Computed values

formula, space group, system, theory, theoretical lowest direct bandgap [eV], measured
SnGe₃O₈, "Cmmm, #65", -, HSE06@PBE, 2.972, -
YIn₂Cu₃O₆, "C2/m, #12", -, HSE06, 2.454, -
ScAlN2, P4/mmm, -, PBE, 0.758, -
In2GaAlAs2P2, Pmm2, +1.5% shear strain between [100] and [010], PBEsol+D3, 0.827, -
CaMg₂AsBi, "P3m1, #156", -, GW (G₀W₀@PBE), 1.131, -
Zr₂N₂O, "P2₁/m, #11", -, PBE0@PBE, 3.342, -
Zr₃SiO₈, "Pmmm, #47", -, PBEsol, 1.425, -
ScTaO₄, "Cmmm, #65", -, GW (G₀W₀@PBE), 4.121, -
PbGeSiO6, P2, -, PBE, 1.614, -
HfO2, Pca21, "-3.6% biaxial strain in the (001) plane, other dimensions held", RPBE, 4.520, unstrained HfO2 (phase not stated): smallest direct gap 5.9 eV
Sr₂TiSnO₆, "P4/mmm, #123", at 8 gigapascals, HSE06+D3(BJ)-ATM, 3.990, -
cubic RbCdF₃, "Pm3̄m, #221", cell parameters taken from CsCdF₃, PBEsol, 4.355, -
HfZrO4, P-4m2, -1% uniaxial strain along [001], AM05, 4.240, -
CdGeI₄, "Pm, #6", "uniaxial ε_[010] = -2.25%, ε⊥ = 0", HSE06@PBE, 2.913, -
PbMgS₂, "R3̄m, #166", -, r2SCAN, 1.875, -
In₈Se₇S, "Cm, #8", -, HSE06, 1.065, -